Simulation summary

- CsRh2AsP [I4mm]: PBE magnetic moment per atom 0.00 Bohr magnetons per atom
- Zr2CoNi5 [Amm2]: r²SCAN formation energy from the elements -0.37 eV/atom
- Hg4SF6 [Fd-3m], ion: F, by: vacancy, directions: 3: r²SCAN (on a learned potential's structures, which DFT didn't relax again where its forces were small, with any size correction from that potential's own relaxations) fluorine vacancy migration energy for three-dimensional diffusion 0.34 eV
- AcAl11SiO17N2 [Cmc2_1]: r²SCAN formation energy from the elements -3.12 eV/atom